We ran GGA-PBEsol on Sn3Co2Mn (#65) and found that its net spin moment is 0.53 μ_B/atom. When CoLaSb2 (#129) is calculated with mBEEF, the net spin moment is 0.34 μ_B/atom. We ran HSE12s on CsNaMoCl6 (P312) and found that its net spin moment is 0.22 μ_B/atom. We ran r²SCAN on CoTi2 (#139) (at 8 GPa) and found that its net spin moment is 0.18 μ_B/atom. When nickel orthosilicate (#227) (+3% equibiaxial strain in (111), other strain components zero) is calculated with r²SCAN0, the net spin moment is 0.57 μ_B/atom. We ran r²SCAN on B2 MnNi (#221) and found that its net spin moment is 2.39 μ_B/atom. When copper metavanadate (#2) is calculated with r²SCAN, the net spin moment is 0.11 μ_B/atom. When Pt2PdCoN (#123) is calculated with LDA, the net spin moment is 0.26 μ_B/atom. When AlCoPt2 (#123) is calculated with optB86b-vdW, the net spin moment is 0.44 μ_B/atom. When GaRuBa2O6 (#225) is calculated with v2-sregTM (remark: not the ground state), the net spin moment is 0.30 μ_B/atom. When TaCr2SiC4 (P3m1) (at 4.5 GPa) is calculated with v2-sregTM, the net spin moment is 0.41 μ_B/atom. When CoNi2Cu (R-3m) is calculated with GGA-PBEsol, the net spin moment is 0.68 μ_B/atom. We ran r²SCAN on CdZn2Ti3 (#65) and found that its net spin moment is 0.48 μ_B/atom. When PbMn4Ba2Ge3 (#38) is calculated with GGA-PBEsol, the net spin moment is 0.81 μ_B/atom. In experiments on FeRh (CsCl-type, Pm-3m), the saturation moment per atom is 1.85 μB (polycrystal, 52.0 at.% Rh; high-temperature ferromagnetic phase, extrapolated to 0 K, magnetization). When iron rhodium (#51) is calculated with WC (remark: not the ground state), the net spin moment is 0.87 μ_B/atom. We ran HSE on MoV2TiO6 (#146) ((11-20) in-plane biaxial strain of +1.2%) (remark: doubtful) and found that its net spin moment is 0.20 μ_B/atom.